Calculated properties

PW91 gives SnSi3 (Cmcm) a density of states within about 0.4 eV of the Fermi energy of 0.174 states/eV per atom. LDA gives Pb_{In} in zinc-blende indium monobismuthide (sublattice concentration 1/16) a density of states within about 0.4 eV of the Fermi energy of 0.156 states/eV per atom. r²SCAN predicts that PtRh (P4/mmm, no. 123) has a density of states within about 0.4 eV of the Fermi energy of 1.583 states/eV per atom. GGA-PBE predicts that WMoGeSi3 (P4mm) has a density of states within about 0.4 eV of the Fermi energy of 0.146 states/eV per atom. GGA-PBEsol predicts that O substituting for N in HfZrCN (R3m) (1 in 7) has a density of states within about 0.4 eV of the Fermi energy of 0.245 states/eV per atom. optB86b-vdW gives Sb substituting for Pb in PbGe11 (P3m1) (1 in 4) a density of states within about 0.4 eV of the Fermi energy of 0.149 states/eV per atom. GGA-PBE gives AgLiTi2 (P4mm, no. 99) a density of states within about 0.4 eV of the Fermi energy of 0.602 states/eV per atom. LDA gives As substituting for S (next to 3 Ta) in TaWS2Se2 (P3m1) (1 in 8) a density of states within about 0.4 eV of the Fermi energy of 0.384 states/eV per atom. GGA-PBE gives Mn_{Cr} in CrO4Ti (Cmmm, no. 65) (sublattice concentration 1/4) a density of states within about 0.4 eV of the Fermi energy of 0.258 states/eV per atom, a spin polarization around the Fermi energy of 99.30 %, a net μ_spin per cell of 8.999 μ_B and a highest spin moment of any atom of 2.729 μ_B. optB88-vdW predicts that Sb_{Te} in MoReS3Te (P3m1, no. 156) (sublattice concentration 1/4) has a density of states within about 0.4 eV of the Fermi energy of 0.272 states/eV per atom. r²SCAN+D3(BJ) gives W_{Mo} in AlBMo MAB phase (5.56% W-doped) a density of states within about 0.4 eV of the Fermi energy of 0.200 states/eV per atom. vdW-DF-cx predicts that As substituting for S (site 1 of 4) in NbMoS4 (Cm) (1 in 24) has a density of states within about 0.4 eV of the Fermi energy of 0.482 states/eV per atom.